DFT results

| Compound | Case | Functional | Remark | Quadrupole coupling C_Q of ¹⁷O [MHz] |
|---|---|---|---|---|
| non-crystalline InGaZnO$_4$ formed by cooling at 3 kelvin per picosecond | O atom (bonded to 1 In, 1 Ga and 2 Zn; to 1 In and 3 Zn without the defect; 1.83 Å from the defect) at an O vacancy (charge 0; the missing O was bonded to 1 In, 1 Ga and 1 Zn; nearest metals In at 1.7 Å, Zn at 2.0 Å, Ga at 2.1 Å, Zn at 2.8 Å and Ga at 3.1 Å) | LAK on r2SCAN geometries | such values missed their lab check; a learned potential made the glass; it may ionize in a larger cell | -2.79 |